{"formula": "thermal ALD of W on W(110) from WH2Cp2, then O3, then H2", "case": "doses: 10 Pa for 2 s then 100 Pa for 10 s then 100 Pa for 10 s, with 5 s purges", "xc": "a mean-field microkinetic model on r2SCAN+rVV10//rev-vdW-DF2 (worse than guessing on published processes)", "remark": "this model missed its lab check; the precursor already loosens a ligand as it lands; the model has no sink for the precursor's carbon, so any that stays limits growth; saturation is unsure, as dense layers rebuild the surface; no growth of W, with solid W17O47 favoured; that may be false, as this functional puts deposition too far uphill", "net GPC (W, 100 °C) [atoms/nm²]": 0.00, "net GPC (W, 200 °C) [atoms/nm²]": 0.00}